We ran RPBE//rev-vdW-DF2 on c-[CCHCHCHCHCH]* + O* → c-[CCCHCHCHCH]* + OH* on Ru(0001) and found that its activation barrier from the separately adsorbed reactants is 1.72 eV.